First-principles data

Within DFT-r2SCAN, Ta<sub>2</sub>Zn<sub>2</sub>N in P-3m1 is found to have a bulk modulus of 180 GPa.

Within DFT-r2SCAN, Cu<sub>4</sub>GeS<sub>4</sub> in P2<sub>1</sub>/c is found to have a bulk modulus of 76 GPa.

BaLaH<sub>2</sub>OI in P4/nmm was studied in r²SCAN+rVV10, where its bulk modulus equals 34 GPa.

Within r²SCAN+rVV10, PtTe<sub>4</sub> in P2/m is found to have a bulk modulus of 42 GPa.